Task: estimate the scalar-relativistic r2SCAN result for a free pair of neutral neon and selenium atoms (lowest-lying state found, unrestricted orbitals).
Answer: expectation value of S² (0.15 Å apart) 2.00, expectation value of S² (0.2 Å apart) 2.00, expectation value of S² (0.25 Å apart) 0.00, expectation value of S² (0.3 Å apart) 0.00, expectation value of S² (0.35 Å apart) 0.00 and expectation value of S² (0.4 Å apart) 0.00

Task: estimate the ωB97M-V/SMD//B3LYP-D4 result for the aqueous oxidation of the Si-Si bond of Si(OSiH3)(SiH3)2-SiH3 (a cluster model of silicon under its native oxide) by HO2⁻ (stepwise oxidation mechanism, 3 additional explicit waters, etchant concentration 1 mol/L) (remark: this method missed its lab check; in ωB97M-V/SMD it lies below a neighboring minimum, so is no barrier from that side).
Answer: Gibbs energy of the first transition state relative to the separated reactants (Si-O forms, 25 °C) 15.1 kJ/mol

Task: estimate the r2SCAN+rVV10 result for wurtzite AlN with Zn on 6.25% of the cation sites and compensating vacancies on 2.08% of the N sites (stress-free, one quasi-random Al45Zn3N47 cell, single domain) (remark: not checked against measurements).
Answer: elastic constant C11 374 GPa, elastic constant C12 136 GPa, elastic constant C13 106 GPa, elastic constant C33 351 GPa and elastic constant C44 110 GPa

Q: What does r2SCAN+rVV10 give for the reaction Si-Si + HF → Si-F + H-Si of one molecule with one Si-Si bond in hydrogenated amorphous silicon (a-Si:H) containing 10% hydrogen (H12Si108 supercell) (at one 2.43 Å bond picked for a low product, with the attacked Si bonded to 4 Si, and the leaving Si to 4 Si at angles of 62°, 91° and 119° to the bond, in the product) (remark: a learned potential made the glass)?
A: The Bader charge of the attacked Si is 0.47 e, the Bader charge of the leaving Si is 0.68 e, the Bader charge of the molecule's F is -0.90 e and the Bader charge of the transferred H is -0.62 e.

Task: estimate the LDA + Landauer transport result for Mn at the Σ11 (113)[1-10] symmetric tilt grain boundary in fcc Cu (substituted for Cu, areal solute concentration 4.72 atoms/nm²) (remark: the same calculation in r2SCAN missed its lab check on pure metals' clean boundaries; what a magnetic solute adds depends strongly on the functional; may not be converged).
Answer: specific resistance added to the clean boundary's 0.22 fΩ m², specific resistance 0.283 fΩ m², mean electron reflection probability 24.4 % and Landauer conductance per area 0.8598 ×10¹⁵ S/m²

Task: estimate the PBEsol on rescaled r2SCAN geometries result for a free-standing 1.84 nm thick (111) film of cobalt disilicide (Fm-3m, #225) (18-atomic-layer slab, both surfaces Si-terminated, unrelaxed spacing of 0.77 Å to the subsurface Co layer, ordered F adlayer (8.2 atoms/nm²) on the top surface, T = 300 K, transport along [1-21]) (remark: not checked against measurements; partly reconstructed from the ideal cut).
Answer: ballistic conductance per width 16.6 G₀/nm, ballistic conductance per cross-sectional area 0.697 ×10¹⁵ S/m², ratio to the bulk's ballistic conductance per area 0.851, ratio to the bulk's conductivity (at the same constant relaxation time) 0.709 and ratio to the clean film's ballistic conductance (along the same crystal direction) 0.860

Q: What does HISS give for Au on Ga's site in wurtzite GaN (P63mc) (net spin 1 μB at charge -1 and 0 μB at charge -2) (remark: such values missed their lab check)?
A: The vertical emission energy if radiative (electron capture at charge -1) is 0.87 eV, the vertical photoionization energy (electron release from charge -2) is 2.07 eV, the vertical emission energy if radiative (hole capture at charge -2) is 1.98 eV and the vertical photoionization energy (hole release from charge -1) is 3.19 eV.

Task: estimate the HSE06 ΔSCF on r2SCAN+rVV10 geometries result for a surface O atom (bonded to 3 Al; accepting an H bond from O; 2.9 Å below the adsorbate-free surface's top heavy atom) beside reacted MeSO3H (split into CH3O3S (on Al) and H (on O)) on amorphous Al2O3 with 7.2 OH per nm² (coverage 0.90 per nm²) (remark: its lab check passed, but had no case like this; one small patch, and a learned potential made the glass; the surface is metastable, as it has a lower form; other products may be lower).
Answer: core-level O 1s binding energy (from the vacuum level of the adsorbate-free surface, calibrated to one measured line) 536.23 eV and core-level O 1s binding-energy shift (relative to the substrate's own line) 0.24 eV

Task: estimate the RPBE-D3//r2SCAN+rVV10 result for CH4 adsorbed on Ge(100)-(2×1), with one Cl on each dimer atom (coverage 0.78 per nm², intact) (remark: not checked against measurements).
Answer: adsorption energy (negative if bound) -0.11 eV

Q: What does r2SCAN-D4//ωB97X-D3(BJ) give for the gas-phase ion-pair formation e⁻ + Si(OMe)3(OAc) → Si(OMe)3⁺ + OAc⁻ + e⁻ (remark: not checked against measurements)?
A: The thermochemical threshold energy at 0 K is 8.26 eV.

Q: What does PBEsol ΔSCF on r2SCAN+rVV10 geometries give for a surface O atom (bonded to H and Si, and to B of the adsorbate; 3.2 Å below the adsorbate-free surface's top heavy atom) beside intact adsorbed BF3 on low-cristobalite SiO2 (101) facet carrying trimethylsilyloxy groups at 2.4/nm² and OH at 2.4/nm² (θ = 0.61 nm⁻²) (remark: its lab check passed, but had no case like this; one of several forms of this termination)?
A: The core-level O 1s binding energy (from the vacuum level of the adsorbate-free surface, calibrated to one measured line) is 539.51 eV and the core-level O 1s binding-energy shift (relative to the substrate's own line) is 2.29 eV.

Q: What does r²SCAN give for an O atom (bonded to 2 In and 2 Ga; 3.39 Å from the defect) at an O vacancy (charge 0; the missing O was bonded to 1 In, 1 Ga and 2 Zn; nearest metals Ga at 1.5 Å, Zn at 1.5 Å, In at 2.2 Å, Zn at 2.5 Å and Zn at 3.6 Å) in non-crystalline InGaZnO4 formed by cooling at 3 kelvin per picosecond (remark: not checked against measurements; a learned potential made the glass; with the core hole its sign may differ)?
A: The initial-state O 1s binding-energy shift (relative to its element's mean in the defect-free film) is 0.04 eV and the initial-state O 1s binding-energy shift (relative to the same atom without the defect) is 0.09 eV.

Q: What does optB88-vdW//rev-vdW-DF2 give for the reaction cyclo[C(CHCH2)CHCHCHCHCH]* + O* → cyclo[C(CHCH)CHCHCHCHCH]* + OH* on Mo(110) (remark: the same calculation in rev-vdW-DF2 missed its lab check)?
A: The activation barrier from the separately adsorbed reactants is 1.43 eV.

Task: estimate the optB86b-vdW result for the intermediate structure of parallel bilayer WS2 halfway between the AbA BcB and AbA CaC configurations (under -1% biaxial strain, stacking listed bottom to top, anions in uppercase) (remark: not checked against measurements; sensitive to the choice of valence shells).
Answer: energy relative to AbA BcB stacking 13.95 meV per unit cell and interlayer spacing between the facing atomic planes 3.194 Å

Q: What does PBEsol on rescaled r2SCAN geometries give for C trapped at a vacancy in tantalum metal (Im-3m, #229) (equilibrated vacancies, P_CH4 = P_H2 = 1 bar, provided no compound phase forms) (remark: not checked against measurements)?
A: The log10 of the solubility in C atoms per host atom (100 °C) is -30.4, the log10 of the solubility in C atoms per host atom (400 °C) is -13.9 and the log10 of the solubility in C atoms per host atom (800 °C) is -6.1.

Q: What does r2SCAN+rVV10 with HSE06 band edges give for Ge replacing S (GeS) in greenockite (cadmium(II) sulfide) (growth conditions chosen to minimise the dopant's formation energy, chemical potentials of 0 eV (Ge) and -1.57 eV (S) referenced to the elements) (remark: not checked against measurements)?
A: The formation energy with Fermi level in mid gap is 2.54 eV.

Q: What does HSE06 on r2SCAN geometries give for a Zn atom (bonded to 4 O; 4.00 Å from the defect) at an O vacancy (charge 0; the missing O was bonded to 1 Ga and 3 Zn; nearest metals Ga at 1.4 Å, Zn at 1.7 Å, Zn at 2.0 Å, Zn at 2.2 Å and In at 2.9 Å) in amorphous multicomponent oxide with In, Ga and Zn cations in a mole ratio of 1:1:2 (remark: such values missed their lab check; a learned potential made the glass)?
A: The quadrupole coupling C_Q of ⁶⁷Zn is 22.2 MHz.

Task: estimate the scalar-relativistic r2SCAN result for a free pair of neutral cobalt and selenium atoms (lowest-energy electronic solution found, vs. two non-interacting atoms) (remark: not checked against measurements).
Answer: interaction energy (0.25 Å apart) 9478.6 eV, interaction energy (0.3 Å apart) 6224.2 eV, interaction energy (0.35 Å apart) 4189.5 eV, interaction energy (0.4 Å apart) 2837.4 eV, interaction energy (0.45 Å apart) 1992.4 eV and interaction energy (0.5 Å apart) 1448.5 eV

Q: What does ωB97M-V//r2SCAN+rVV10 give for the reaction [C4H9S]* + HfI4 → I* + [C4H9S]HfI3 at a full inhibitor layer of butanethiol (bound by BuSH + OH* → C4H9S* + H2O; 3.3 per nm²), less one molecule per cell, on OH-terminated amorphous HfO2 (6.7 OH nm⁻²) (surface cell area 1.19 nm²) (remark: not checked against measurements; in the adsorbed product the ligand only bridges to the surface; one patch of a glass that a learned potential made)?
A: The reaction energy (from the separated reactants to the adsorbed products) is -1.79 eV.

Q: What does RPBE give for Al at the Cu(111)/TiN(111) coincidence interface with N-terminated TiN (solute coverage 1 atom per 0.66 nm², 4:3 coincidence cell, 30° rotation, TiN strained -2.4% and -2.4%) (remark: not checked against measurements; an idealized interface, with no sites tried inside the TiN)?
A: The segregation energy from a substitutional site in bulk Cu (negative if bound) (most stable site) is -0.49 eV.

Task: estimate the ωB97M-V/C-PCM//B3LYP-D4 with no outer waters result for the aqueous-phase complexation reaction Ti(OH)4(H2O)2 + C4H4O4 ⇌ TiO(C4H2O4)(H2O)3 + 2 H2O (ligand, in any protonation state: maleate) (remark: not checked against measurements, and ωB97M-V/SMD's mean absolute error on binding constants is 8.1 log units).
Answer: log10 of the equilibrium constant at 25 °C 5.0

Q: What does r2SCAN + SOC give for As7Ca2Ni12 (P-6, #174) (r2SCAN lattice parameters and atomic positions)?
A: The product ρλ of resistivity and mean free path (constant mean free path, along a) is 29.8 ×10⁻¹⁶ Ω m², the product ρλ of resistivity and mean free path (constant mean free path, along c) is 10.1 ×10⁻¹⁶ Ω m² and the product ρλ of resistivity and mean free path (constant mean free path, from the conductivity's mean over directions) is 18.1 ×10⁻¹⁶ Ω m².

Q: What does r2SCAN-D4//ωB97X-D3(BJ) give for the gas-phase dissociative electron attachment e⁻ + MoCp(OMe) → Mo(OMe) + Cp⁻ (remark: not checked against measurements)?
A: The thermochemical threshold energy at 0 K is 2.18 eV.

Task: estimate the r²SCAN result for the La self-interstitial (La_i) in Al2La (Fd-3m, #227) (remark: this method missed its lab check on diffusion in compounds; its lowest form is La on Al's site plus Al interstitial; a lower path may exist).
Answer: migration barrier 1.79 eV, activation energy of diffusion, formation plus migration (stoichiometric crystal at 300 °C) 6.04 eV and migration barrier counted from the lowest metastable state on its path 0.17 eV

Q: What does transition-state theory on r2SCAN+rVV10 give for the reaction N-H* + MoCl5 → N-MoCl4* + HCl at a full inhibitor layer of butylamine (bound by BuNH2 → C4H11N*; 1.7 per nm²), less one molecule per cell, on amorphous Si3N4 with 4.3×10¹⁴ cm⁻² NH2 and 4.3×10¹⁴ cm⁻² NH (surface cell area 1.16 nm², p = 10 Pa) (remark: not checked against measurements; an unconfirmed saddle; its edge-sharing tetrahedra may be unusually reactive; one patch of a glass that a learned potential made; the slab has a lower form; with estimated vibrations)?
A: The Arrhenius activation energy of the reaction from the adsorbed state (400 °C) is 0.42 eV, the log10 of the prefactor of the reaction from the adsorbed state in s⁻¹ (400 °C) is 13.2, the log10 of the rate constant of the reaction from the adsorbed state in s⁻¹ (400 °C) is 10.1, the log10 of the reverse rate constant in s⁻¹ (400 °C) is 10.0 and the log10 of the reaction probability per collision (400 °C) is 0.0.

Task: estimate the PBEsol on rescaled r2SCAN geometries result for titanium monosilicide (Pnma, #62) (remark: not checked against measurements).
Answer: bulk ballistic conductance per area at 300 K (along [100]) 0.254 ×10¹⁵ S/m²

Task: estimate the r²SCAN result for an In atom (with a share of the trapped electrons; neighbours O at 2.12, 2.16, 2.33 and 2.39 Å; nearest metal Ga at 2.64 Å; 2.3 Å from the defect) at an O vacancy holding one H (charge -1; as H on metal; the missing O was bonded to 2 In and 2 Zn; nearest metals Zn at 2.0 Å, In at 2.3 Å, In at 2.4 Å, Ga at 2.5 Å and Zn at 2.6 Å) in amorphous multicomponent oxide with In, Ga and Zn cations in a mole ratio of 3:1:1 (remark: a learned potential made the glass; it may ionize in a larger cell; metals trap two of the electrons, and in HSE06 such forms are almost never as stable as charge +1).
Answer: gain of s electrons in the atom's sphere (relative to the same atom without the defect) 0.17

Task: estimate the r²SCAN result for Ru replacing W (RuW) in tungsten carbide (P-6m2, #187) (remark: not checked against measurements).
Answer: solution energy (against bulk Ru and bulk W) 1.16 eV

Q: What does rev-vdW-DF2//r2SCAN+rVV10 give for H2O adsorbed on a full inhibitor layer of trimethoxy(propyl)silane (bound by Si(nPr)(OMe)3 → SiC6H15O3* + ½ H2; 1.9 per nm²) on bare ruthenium(0001) (surface cell area 1.57 nm²) (remark: r2SCAN+rVV10 missed its lab check on layers' densities and losses)?
A: The molecular adsorption energy (negative if bound) is -0.27 eV.

Q: What does r2SCAN-D4/SMD//B3LYP-D4 give for Si–Si bond oxidation in Si(OH)3-SiH3 (Si cluster model) by aqueous ClO⁻ (3 additional explicit water molecules, 1 M etchant, single-step oxidation) (remark: this method missed its lab check; the change with temperature is unreliable)?
A: The log10 of the Eyring rate per bond in s⁻¹ (80 °C, 1 mol/L of etchant) is 6.8.

Task: estimate the r2SCAN+rVV10//rev-vdW-DF2 result for the surface reaction SiHF3(a) → SiF3(a) + H(a) on the Si termination of hexagonal MoSi2(10-11) (remark: the same calculation in rev-vdW-DF2 missed its lab check; the saddle is mainly another motion than the bond's breaking).
Answer: activation barrier from the adsorbed reactant 0.41 eV and energy of the transition state relative to the gas-phase reactant 0.14 eV

Task: estimate the PBEsol (partly with r2SCAN force constants) + T-matrix and Boltzmann transport result for a vacancy on As's site in zinc-blende InAs (F-43m) (charge +1, no free-carrier scattering) (remark: the same calculation in r2SCAN missed its lab check on dopants that give free carriers; the defect's scattering is probably a little low; the host's gap nearly or wholly closes in this functional; a lower structure may have been missed; this charge state may not be the stable one).
Answer: threshold defect concentration (lowering the lattice thermal conductivity at 300 K by 10%) 1.4e+18 cm⁻³ and threshold defect concentration (lowering the lattice thermal conductivity at 300 K by 50%) 3.1e+19 cm⁻³